DFT results

- hexagonal Ti4C2SSe [P-6m2], substitutional As on the S site (As_S), site fraction 1/4: r²SCAN+SOC substitution energy 1.75 eV
- monoclinic In7P2As4Sb [Cm], substitutional Ga on the In site (Ga_In) (site 7 of 7), site fraction 1/21: PET-OMAD-S (machine-learned potential) substitution energy -0.14 eV
- rhombohedral SnPd5 [R32], substitutional Au on the Pd site (Au_Pd) (next to 10 Pd and 2 Sn), site fraction 1/20: rev-vdW-DF2 (remark: doubtful: it includes the strain energy of another functional's geometry) substitution energy 0.03 eV
- CsMg2Zn2As3 [P-4m2], Sr substituting for Cs, 1 in 4: SOGGA11 substitution energy -0.14 eV